Simulation summary

Calculations on tetragonal La2NiPd5 (P4/mmm) with DFT (r2SCAN) yield a heat of formation of -0.66 eV atom⁻¹.
With hybrid DFT (HSE06), we obtain for orthorhombic Li3Zn3PTe3 (Cmc21) a heat of formation of -0.70 eV atom⁻¹.
Calculations on trigonal K2In7 (P-3m1) with DFT (r2SCAN) yield a heat of formation of -0.20 eV atom⁻¹.
With DFT (r2SCAN), we obtain for rhombohedral In2GeP2 (R3m) a heat of formation of -0.23 eV atom⁻¹.
Calculations on Rb3TaS4 (Pnma) with r²SCAN+rVV10 yield a heat of formation of -1.50 eV atom⁻¹.
Calculations on YCdTl2 (Fm-3m) with DFT (r2SCAN) yield a heat of formation of -0.18 eV atom⁻¹.
With r²SCAN+rVV10, we obtain for rhombohedral TlI3 (R-3m) a heat of formation of -0.27 eV atom⁻¹.
In experiments on InTe (I4/mcm), the formation enthalpy is -17.2 kcal/mol (298 K). Calculations on monoclinic InTe (C2/m) with r²SCAN+rVV10 yield a heat of formation of -0.38 eV atom⁻¹.